{"formula": "Si: silicon with 1 N and 1 H added, and 3 Si removed, in charge state −2, structure b8916f", "xc": "r²SCAN", "energy from the start [eV]": -2.07}